First-principles data

Within PBEsol on r²SCAN geometries, Zr on W's site in WSi2 (space group I4/mmm) (remark: not checked against measurements; may not be converged with the cell's size) is found to have a solution energy (against bulk Zr and bulk W) of 0.32 eV.
Within HSE06 on r²SCAN geometries, an H atom (neighbours Ga at 1.59 Å (which has 3 O); nearest O at 2.53 and 2.59 Å) at an O vacancy holding two H (charge +2; as one H on metal and a hydroxyl; the missing O was bonded to 1 In and 2 Ga; nearest metals Ga at 1.8 Å, In at 2.2 Å, Ga at 2.5 Å, Ga at 3.4 Å and Ga at 3.8 Å) in amorphous 2:3:1 indium-gallium-zinc oxide (remark: such values missed their lab check, which had only other elements; a learned potential made the glass) is found to have a quadrupole coupling C_Q of ²H of 0.066 MHz and a field-gradient asymmetry η of 0.18.
A complex of hafnium incorporated on the indium sublattice and antisite zinc on the gallium sublattice (Hf$_\text{In}$–Zn$_\text{Ga}$) in InGaZnO$_4$ (space group P2/m, monoclinic) (Ga and Zn ordered in rows, charge +1, spin 1/2, on the In site with 6 O at a mean 2.19 Å, about Cs symmetry, nucleus: Zn with 4 O at 1.96 to 1.99 Å, part of the defect, 2.64 Å from the atom with the most spin) was studied in PBEsol on HSE06 geometries (remark: not a gapped ground state in this method), where its quadrupole coupling eQVzz/h of ⁶⁷Zn equals 4.51 MHz and its net spin on the atom (in its Voronoi cell) equals 0.017 electrons.
2H-stacked MoS$_2$ (P63/mmc) in which iron substitutes for 4.17% of the molybdenum atoms (impurity density 7.7×10²⁰ cm⁻³) (bulk layered, fixed cell of the undoped crystal (r2SCAN+rVV10), periodic neutral dopants, C2v site, SOC excluded) was studied in LAK on r²SCAN+rVV10 geometries (remark: not checked against measurements; another form is close in energy, and other methods may prefer it), where its computed mean energy of the minority-spin impurity band in the gap (above the valence band edge) equals 0.73 eV, its computed bottom of the minority-spin impurity band in the gap (above the valence band edge) equals 0.55 eV, its computed top of the minority-spin impurity band in the gap (above the valence band edge) equals 0.82 eV, its filling of the minority-spin impurity band in the gap equals 0.0 %, its share on Fe of the minority-spin impurity band in the gap equals 36 % and its share on Fe's neighbors of the minority-spin impurity band in the gap equals 7 %.
Zinc on the gallium sublattice at the Ga core of an undissociated 60° perfect dislocation in GaAs (space group F-43m, cubic) (Burgers vector 1/2⟨110⟩, line along ⟨110⟩, glide plane (111), core structure: glide set, with a 5/7 ring and a single period, one defect per 16.0 Å of line) was studied in HSE06 on r²SCAN geometries (remark: the same calculation in r2SCAN missed its lab check in Si; includes the potential of a charged line, which depends on the cell), where its binding energy to the dislocation (positive if they attract, Fermi level 0.17 eV above the valence band) equals 0.37 eV and its binding energy to the dislocation (positive if they attract, Fermi level 1.08 eV above the valence band) equals 0.37 eV.
NbN (space group Fm-3m, cubic) (fully relaxed (111)[1-10] shear deformation) was studied in r2SCAN (remark: in r2SCAN the structure is unstable, or nearly so, even before it's strained), where its strain energy (at 1.4% shear strain) equals 0.9 meV/atom, its strain energy (at 3.5% shear strain) equals 5.7 meV/atom, its strain energy (at 7% shear strain) equals 23.4 meV/atom, its strain energy (at 8.8% shear strain) equals 35.8 meV/atom, its strain energy (at 9.6% shear strain) equals 42.6 meV/atom and its strain energy (at 10.5% shear strain) equals 49.3 meV/atom.
Within PBEsol, the band of the bend of OH bonded to Si (mixed with the motion of the slab's own bonds; 2 modes per cell) at the reacting site after the step O-MoCl4* + BEt3 → O-MoEtCl3* + BEt2Cl (earlier: MoCl5 binds at O-H and loses Cl as HCl) on α-cristobalite SiO$_2$(101) surface with 4.9 single silanol groups per nm² (cell area 1.6 nm²) (remark: such values missed their lab check in r2SCAN+rVV10; the product may have lower forms; less sure, as it couples to atoms that were held) is found to have a harmonic wavenumber (intensity-weighted mean) of 857 cm-1.
Within r2SCAN, Mg$_\text{i}$ diffusion in ZrSi$_2$ (space group Cmcm, orthorhombic) (c < a < b setting) is found to have a Bader charge of Mg (at the transition state) of 1.52 e, a magnetic moment of Mg (at the transition state) of 0 μB, a relaxation volume (at the transition state) of 23.7 Å³, a shortest Mg-Si distance (at the transition state) of 2.35 Å and a shortest Mg-Zr distance (at the transition state) of 2.80 Å.
Within DD-PBE0 on HSE06 geometries, the vanadium interstitial in diamond-cubic Ge (at the measured lattice, charge +2, spin 3/2, about Td symmetry, nucleus: V with 10 Ge at 2.58 to 2.86 Å, part of the defect and with the most spin) (remark: transition-metal guests' couplings missed their lab check; the orbital term is left out, and may be large) is found to have an isotropic ⁵¹V hyperfine coupling a of -61.1 MHz and an axial ⁵¹V hyperfine coupling b (A∥ = a + 2b) of 0.00 MHz.
the decomposition of surface-bound OCFO to surface-bound CFO and oxygen adatom on Ir(100) was studied in r²SCAN+rVV10//rev-vdW-DF2 (remark: the same calculation in rev-vdW-DF2 missed its lab check), where its activation barrier from the adsorbed reactant equals 0.71 eV.
Within RPBE, the Σ3 symmetric tilt grain boundary in fcc Au with boundary plane (111) and tilt axis [1-10] (loaded normal to the GB at 0 K, lateral dimensions fixed, 12-site bicrystal, minimum width 2.9 Å, GB spacing 14 Å, 450 eV cutoff, strain relative to the clean bicrystal length, tension positive) is found to have a normal stress (at 13.5% strain) of 7.4 GPa.
atomic H adsorbed on Al-terminated RuAl(100) precovered with 13.6 H per nm² (surface cell area 1.61 nm²) was studied in rev-vdW-DF2 (remark: this method missed its lab check on clean surfaces; the clean surface's cell may differ in width), where its change in adsorption energy from the clean surface (positive if weaker) equals -0.06 eV.
Within r²SCAN ΔSCF on r²SCAN+rVV10 geometries, a surface Zr atom (bonded to 6 O, and to Br of the adsorbate; 0.8 Å below the adsorbate-free surface's top heavy atom) beside reacted Br2 (split into Br (on Zr) and Br (on O and Zr)) on clean monoclinic ZrO$_2$(-111) slab (surface coverage 0.75 nm⁻²) (remark: its lab check passed, but had no case like this; other products may be lower; less sure for a transition metal in a compound) is found to have a core-level Zr 3d5/2 binding-energy shift (relative to the substrate's own line) of -0.10 eV, an initial-state part of the Zr 3d5/2 shift (relative to the substrate's own line) of -0.15 eV and a final-state (screening) part of the Zr 3d5/2 shift (relative to the substrate's own line) of 0.05 eV.
CH$_3$ adsorbed on the (0001) surface of ruthenium precovered with 0.6 p-cymene per nm² (1.59 nm² cell, cymene: p-cymene) was studied in RPBE//rev-vdW-DF2 (remark: the same calculation in rev-vdW-DF2 missed its lab check on clean surfaces; the clean surface's cell may differ in width), where its change in adsorption energy from the clean surface (positive if weaker) equals 0.16 eV.
An O atom (neighbours Ga at 1.91 Å (which has 5 O), Ga at 1.93 Å (4 O), In at 2.21 Å (6 O), In at 2.35 Å (5 O); 2.06 Å from the defect) at an O vacancy (charge +2; the missing O was bonded to 1 In and 2 Ga; nearest metals In at 1.9 Å, Ga at 2.0 Å, Ga at 2.1 Å, In at 3.3 Å and In at 3.4 Å) in a-InGaO (In:Ga = 1:2) (1 eV broadening applied, energy calibrant: measured ZnO peak) was studied in r²SCAN with half a core hole (remark: not checked against measurements; a learned potential made the glass; includes a lasting rearrangement of the glass), where its peak cross-section of the O K-edge absorption (1st of 2 peaks) equals 1.16 Mb and its peak cross-section of the O K-edge absorption (2nd of 2 peaks) equals 1.07 Mb.
Be$_\text{i}$ diffusion in rock-salt MgO (path: the lowest for long-range travel, charge +2) was studied in PBEsol (remark: not checked against measurements), where its migration barrier equals 2.15 eV, its migration volume (positive if pressure raises the barrier) equals 4.9 Å³, its slope of the migration barrier with tensile biaxial strain in the (001) plane (minimum over orientations) equals -244 meV/%, its slope of the migration barrier with tensile biaxial strain in the (001) plane (maximum over orientations) equals 23 meV/%, its slope of the migration barrier with tensile strain under uniaxial stress along [110] (minimum over orientations) equals -185 meV/% and its slope of the migration barrier with tensile strain under uniaxial stress along [110] (maximum over orientations) equals 11 meV/%.
InGaZnO4 (R3m) with As on 11.1% of the Ga sites (1.4×10²¹ cm⁻³) (crystal with Ga and Zn in separate layers, periodic array of neutral dopants, at the undoped r2SCAN lattice, site symmetry m, no spin-orbit coupling) was studied in LAK on r²SCAN geometries (remark: not checked against measurements; another form is close in energy, and other methods may prefer it; the conduction band edge is ill-defined), where its shift on doping of the lowest level into which the conduction band edge splits equals -1.068 eV, its spectral weight of the lowest level into which the conduction band edge splits equals 44 %, its shift on doping of the second-lowest level into which the conduction band edge splits equals 0.628 eV and its spectral weight of the second-lowest level into which the conduction band edge splits equals 55 %.
Within r²SCAN on HSE06 geometries, a complex of magnesium incorporated on the aluminum sublattice and the hydrogen interstitial (Mg$_\text{Al}$–H$_\text{i}$) in wurtzite AlN (space group P6$_3$mc, hexagonal) (charge -1, spin 1/2, about Cs symmetry, nucleus: H with 3 Al at 1.97 to 2.06 Å and 3 N at 2.07 to 2.14 Å, part of the defect and with the most spin) (remark: this charge is never the stable one) is found to have an isotropic ¹H hyperfine coupling a of 1116 MHz, an axial ¹H hyperfine coupling b (A∥ = a + 2b) of 1.54 MHz and a net spin on the atom (in its Voronoi cell) of 0.511 electrons.
Ga on Sn's site next to Ga on Sn's site in rutile SnO2 (space group P42/mnm) (charge -1, spin 1/2, about Cs symmetry, nucleus: Sn with 6 O at 2.04 to 2.18 Å, 2.18 Å from the atom with the most spin) was studied in PBEsol on HSE06 geometries (remark: the isotropic part lacks core polarization), where its isotropic ¹¹⁹Sn hyperfine coupling a equals 190 MHz and its axial ¹¹⁹Sn hyperfine coupling b (A∥ = a + 2b) equals 5.57 MHz.
A complex of a substitutional gallium impurity and a substitutional sulfur impurity (Ga$_\text{Si}$–S$_\text{Si}$) in c-Si (charge 0, spin 1/2, about C3v symmetry, nucleus: Si with 3 Si at 2.35 Å and 1 S at 2.39 Å, with the most spin, mean of 3 alike) was studied in HSE06 (remark: probably depends on the cell's size; the isotropic part lacks core polarization), where its isotropic ²⁹Si hyperfine coupling a equals -31.8 MHz and its axial ²⁹Si hyperfine coupling b (A∥ = a + 2b) equals -11.1 MHz.
A complex of antisite nitrogen on the boron sublattice and the hydrogen interstitial (N$_\text{B}$–H$_\text{i}$) in h-BN (at the measured lattice, charge -2, spin 1/2, about C1 symmetry, nucleus: H with 1 N at 1.05 Å, part of the defect, 2.74 Å from the atom with the most spin) was studied in HSE06, where its principal ¹H hyperfine value (smallest in size) equals -9.00 MHz, its principal ¹H hyperfine value (middle in size) equals -10.3 MHz and its principal ¹H hyperfine value (largest in size) equals 13.4 MHz.
Within LDA, Y/W co-substituted Pca2₁ HfO$_2$ (Y on 12.5% of cation sites, W on 6.25% of cation sites) (unstressed, a single quasi-random Hf$_{26}$Y$_4$W$_2$O$_{64}$ supercell, uniform P reversal in which polar and spacer layers trade places) (remark: not checked against measurements) is found to have an energy of the reversed state relative to the start, with the dopants left in place of 4.7 meV per formula unit and a spontaneous polarization (half the charge switched along c) of 53.6 μC/cm².
amorphous indium magnesium oxide (In:Mg = 5:1 in atomic ratio) with interstitial hydrogen (average over samples) was studied in HSE06 (remark: a learned potential made the glass; not checked against measurements; the RPA puts such levels lower in energy; some of its traps are shallow in r2SCAN, and may ionise in a larger cell), where its transition level below conduction band (+1/-1, between each charge's most stable site) equals -0.95 eV.
Within HSE06, a complex of silicon incorporated on the lanthanum sublattice and an oxygen monovacancy (Si$_\text{La}$–V$_\text{O}$) in hexagonal La$_2$O$_3$ (charge +2, spin 1/2, on the O site with 6 La at a mean 2.73 Å, about Cs symmetry, nucleus: La with 6 O at 2.32 to 2.70 Å, 4.14 Å from the atom with the most spin, mean of 2 alike) (remark: the isotropic part lacks core polarization) is found to have an isotropic ¹³⁹La hyperfine coupling a of 107 MHz and an axial ¹³⁹La hyperfine coupling b (A∥ = a + 2b) of 15.7 MHz.
Zn on Ga's site next to interstitial Li in β-Ga2O3 (space group C2/m) (charge +2, spin 1, on the Ga site with 4 O at a mean 1.84 Å, about Cs symmetry, nucleus: O with 3 Ga at 1.86 to 1.99 Å, 2.43 Å from the atom with the most spin, mean of 2 alike) was studied in HSE06, where its principal ¹⁷O hyperfine value (smallest in size) equals -7.23 MHz, its principal ¹⁷O hyperfine value (middle in size) equals -7.34 MHz, its principal ¹⁷O hyperfine value (largest in size) equals -52.2 MHz and its core-polarization part of the isotropic ¹⁷O hyperfine coupling equals 12.7 MHz.
Within r²SCAN+rVV10, polar orthorhombic (Pca21) Hf0.5Zr0.5O2 with Sr on 3.12% of the cation sites and compensating vacancies on 1.56% of the O sites ((001) film at -2% biaxial strain, one quasi-random Zr16Hf15SrO63 cell, uniform polarization reversal with the polar and spacer layers swapping roles) (remark: this method missed its lab check; real films switch at far lower fields) is found to have an intrinsic coercive field from the path's steepest slope (forward) of 12.1 MV/cm and an intrinsic coercive field from the path's steepest slope (backward) of 10.5 MV/cm.
Sb-site-doped AlSb (F-43m) with 2.7×10²⁰ C atoms per cm³ (1.56% of that sublattice) (neutral dopant repeated periodically, cell clamped at the dopant-free r2SCAN+rVV10 lattice, SO coupling ignored) was studied in TASK on r²SCAN geometries (remark: not checked against measurements), where its number of free holes per dopant equals 1.
Cl on S's site next to a vacancy of Zn in zinc-blende ZnS (space group F-43m) (in its lowest form at each charge) was studied in DD-r²SCAN (remark: not checked against measurements), where its relaxation volume (charge -1, Fermi level at the valence band top) equals -5.0 Å³, its relaxation volume (charge -1, Fermi level at the conduction band bottom) equals -14.9 Å³, its slope of the formation energy with tensile biaxial strain in the (001) plane (charge -1, Fermi level at the valence band top) equals 20 meV/% and its slope of the formation energy with tensile strain under uniaxial stress along [110] (charge -1, Fermi level at the valence band top) equals 10 meV/%.
perovskite BaZrO3 with 1 C for Zr in 8 formula units (stress-free, space group R3m) was studied in r²SCAN+rVV10 (remark: not checked against measurements; its symmetry isn't settled), where its share of O in the valence band edge equals 0.99, its share of Zr in the conduction band edge equals 0.88, its share of Ba in the conduction band edge equals 0.06 and its share of O in the conduction band edge equals 0.05.
the first intermediate in the aqueous cleavage of the Mo-N bond of MoO2(OH)-NHMoO2OH (a cluster model of the oxidised surface of a nitride of Mo) by H2O2 (keeping its O-O bond) (3 further explicit waters, etchant at 1 mol/L, a path on which the metal first binds the new group; at this point: with the bond whole and a new group other than water on the metal) was studied in ωB97M-V/SMD//B3LYP-D4, where its Mo-N Wiberg bond order (bond to the leaving group) equals 0.42, its intrinsic atomic orbital charge on the central Mo equals 1.85 e and its intrinsic atomic orbital charge on the leaving N equals -0.94 e.
Solute Si atoms in RhAl (space group Pm-3m, cubic) (element-rich limits at μ$_i$ = μ$_i$(pure element) or where a vacancy formation energy reaches zero, other compounds neglected) was studied in optB86b-vdW on r²SCAN geometries (remark: the same calculation in r2SCAN missed its lab check; this route is in doubt), where its equilibrium activation energy of diffusion by Rh vacancies, from its most stable site (Rh-rich) equals 8.81 eV and its equilibrium activation energy of diffusion by Rh vacancies, from its most stable site (Al-rich) equals 3.61 eV.
Within r²SCAN+rVV10 on rescaled r²SCAN geometries, Cl at a vacancy trap on the C sublattice of V$_2$AlC (space group P6$_3$/mmc, hexagonal) (Cl uptake from HCl with H$_2$ evolution, at a site bordered by 6 V, counting the cost of creating the vacancy by moving one C to its elemental phase) (remark: not checked against measurements) is found to have a solution energy (without zero-point energy) of 4.59 eV and a solution energy (with zero-point energy from r2SCAN) of 4.62 eV.